Simulation summary

PBEsol gives CuAg (space group I41/amd) an average volume per atom of 14.1 Å^3/atom.
r2SCAN predicts that Na2SbInTe4 (space group P2/m, #10) has an average volume per atom of 31.0 Å^3/atom.
HSE06 predicts that BaMgCdGe2 (space group F222) has an average volume per atom of 24.9 Å^3/atom.
vdW-DF-cx gives Sr3Al2Se6 (strontium aluminum selenide) (space group I4/mmm, #139) an average volume per atom of 27.0 Å^3/atom.